First-principles data

crystal & symmetry & method & second-order elastic constant C$_{33}$ [GPa] & second-order elastic constant C$_{44}$ [GPa] & second-order elastic constant C$_{66}$ [GPa] \\
\hline
pyrochlore Yb$_2$Ti$_2$O$_7$ & - & r2SCAN+D4 & 371 & 105 & 105 \\
Nb2AlC MAX phase & P63/mmc & optB88-vdW & 289 & 137 & 108 \\